## TiGeO4 (I-4m2)
SCAN results
calculated Eg^dir: 3.076 eV

## KCdN3O6 (R3)
CAM-B3LYP results
calculated Eg^dir: 7.614 eV

## Ti2Pt2InSb (I-42d), (001) in-plane biaxial strain of +2.4%
HSE06 results
calculated Eg^dir: 1.149 eV
energy difference ΔE with respect to the unstrained lattice: 14.23 meV atom⁻¹
mean biaxial stress (tension positive): 4.939 GPa

## In2PbCl2Br2 (C2/m), (001) in-plane biaxial strain of +2.4%
HSE06 results
calculated Eg^dir: 2.371 eV

## MgPb5Se2Te4 (P3m1)
LDA results
calculated Eg^dir: 0.853 eV

## Ga2CS (I-42d), lattice fixed to that of Al2CS
HSEsol results
calculated Eg^dir: 2.338 eV
hole effective mass mh* harmonically averaged over directions: 0.352 mₑ

## TeSe3O (P1), at 2 GPa
TASK results
calculated Eg^dir: 1.692 eV

## NaScS2 (P6_3/mmc)
TM results
calculated Eg^dir: 2.438 eV

## LuLiSSe (C2/m)
TM results
calculated Eg^dir: 1.909 eV

## Hf3Ti2S5Se5 (Cm), (010) in-plane biaxial strain of -3%
HSE06+D3(BJ) results
calculated Eg^dir: 0.604 eV

## C7Br9N (Fdd2)
MS1 results
calculated Eg^dir: 3.431 eV

## CsZnBiBr6 (P-31c)
HSE06 results
calculated Eg^dir: 4.465 eV
hole effective mass mh* harmonically averaged over directions: 6.076 mₑ

## BaSrSn4O6 (Amm2)
DSH results
calculated Eg^dir: 1.583 eV

## Pb4STe3 (R-3m), (0001) in-plane biaxial strain of -1.5%
GW (G0W0@r²SCAN) results
calculated Eg^dir: 0.754 eV

## Be2Cd3SSe4 (I-4m2), -3% biaxial strain in the (001) plane
GW (G0W0@PBEsol) results
calculated Eg^dir: 1.655 eV

## Pb2Cd4SSe5 (P3m1)
HSE06 results
calculated Eg^dir: 1.946 eV
hole effective mass mh* harmonically averaged over directions: 1.258 mₑ